We ran DFT (PBEsol) on the band of the Zn-O stretch of O bonded to Hf and Zn (one mode per cell) at the reacting site after the step Zn-O-H* + Hf(NMe2)4 → Zn-O-Hf(NMe2)3* + HNMe2 (earlier: ZnMe2 binds at O-H and loses Me as CH4, then H2O replaces the grafted group's Me with OH, releasing CH4) on hydroxylated α-cristobalite SiO2(101) (single silanols, 4.9 OH/nm²) (1.6 nm² cell) (remark: the product may have lower forms) and found that its mean internuclear distance r of the bonds taking part in the stretch is 1.971 Å.